Simulation summary

crystal & symmetry & system & measured & method & calculated bandgap [eV] \\
\hline
BaSr2NiSi2O8 & P-3m1 & - & - & PBEsol & 1.35 \\
CdHfPd6 & No. 123 & - & - & HSE06 & 0.00 \\
BCu2GaS4 & No. 82 & +3% uniaxial strain along [100] & - & HSE06 & 3.00 \\
Au5Cu & No. 189 & - & - & HSEsol & 0.00 \\
Ni2P2Zr & No. 139 & -0.5% biaxial strain in the (100) plane & - & MS-B86bl & 0.00 \\
ordered PbHg0.5Zn0.5Te2 & No. 25 & - & - & HSE06 & 0.57 \\
ordered BeZn0.5Hg0.5S2 & No. 111 & +1% biaxial strain in the (001) plane & - & N12-SX & 3.05 \\
S2Sn & No. 58 & on the lattice of PbS2 & unstrained S2Sn (CdI2 type, P-3m1): band gap 2.22 eV (single crystal, 300 K, indirect, allowed transitions, optical absorption) & optB88-vdW & 0.44 \\
CdCu2SSiTe3 & No. 8 & - & - & PBEsol & 0.40 \\
Zn2Cu & P4/nmm & -3.6% biaxial strain in the (001) plane & - & HSE06 & 0.00 \\
BrCa3Cl2Sb & No. 123 & - & - & r²SCAN & 2.05 \\
K3NbO4 & I4/mmm & - & - & HSE06 & 1.90 \\